1. Be2GeO4 [I-42d]: HSE06 formation energy from the elements -2.3 eV/atom
2. Ti15Sn4WO40 (110) [P1]: r²SCAN γ_surf 1.0 J/m2
3. ScZr3C3 [P2/m]: r2SCAN+rVV10 total magnetic moment per atom 0.0 Bohr magnetons per atom
4. BiGaSe3 [Ama2]: DD-r2SCANH with spin-orbit coupling calculated VBM–CBM gap 1.7 eV
5. ThMo2 [Fd-3m]: PBEsol total magnetic moment per atom 0.0 Bohr magnetons per atom
6. Nb4O5 [P42/nmc], neutral O vacancy: r²SCAN net magnetic moment of the vacancy supercell relative to the pristine supercell 0.00 μB
7. Cs2(SH)(SeH) [Pm]: r2SCAN+rVV10 self-trapping energy EST of a hole 0.72 eV, ε_STH − ε_VBM 2.30 eV
8. CdZn3P8 [C2]: HSE06 calculated minimum direct band gap 2.23 eV, calculated E_gap with SO coupling 1.98 eV
9. zinc blende aluminium nitride: G₀W₀@r2SCAN calculated smallest vertical QP gap minus fundamental QP gap (G₀W₀ without e–h interaction) 0.95 eV
10. Sr8HfIr4Ta3O24 [P-1]: r²SCAN (remark: the magnetic order is undecided) total magnetic moment per atom 0.0 Bohr magnetons per atom
11. YTh2GeSi4 [Amm2]: r²SCAN bulk modulus B 91 GPa
12. Ni2AsP [P2_1/c]: r²SCAN average volume per atom 13 Å^3/atom
13. Hf8Ge3Si5O32 [P-4]: r²SCAN total magnetic moment per atom 0.0 Bohr magnetons per atom
14. KFeGe2SiO8 [P-1]: r2SCAN+U highest magnetic moment on any atom 3.83 μB, μ0M 0.00 T, E(lowest non-FM order) − E(FM) -6 meV per magnetic atom
15. rubidium cadmium tribromide [Pnma]: r²SCAN D_calc 4.48 g/cc, formation energy with respect to competing phases 24 meV/atom, cohesive energy 2.60 eV/atom; vs experiment: density = 4.68 g/cm³ (NH4CdCl3 type)
16. Sr2BiScO6 [P2_1/c]: r²SCAN high-frequency dielectric constant ε∞ (r2SCAN) 4.42
17. TlCd2O2(BO3) [Pbam]: r²SCAN bulk modulus B 132 GPa
18. Sc2CSe (10-14) [R-3m]: RPBE Ead of N using RPBE -0.62 eV
19. Tb6HgSe4 [Cmcm]: r2SCAN+rVV10 average volume per atom 25 Å^3/atom
20. Na3Al2V3O12 [Ia-3d]: DD-r2SCANH Eg^dir − Eg (DD-r2SCANH) 0.02 eV
21. CsScSe2 [R-3m]: r2SCAN+rVV10 bulk modulus B 45 GPa
22. SbAs3O6 [P212121]: r2SCAN+rVV10 shear modulus μ 22 GPa, elastic modulus (E) 52 GPa
23. Ce3Y5O13 [R-3]: r²SCAN formation energy from the elements -3.8 eV/atom
24. SnSbTe3 [R3m]: r²SCAN total magnetic moment per atom 0.0 Bohr magnetons per atom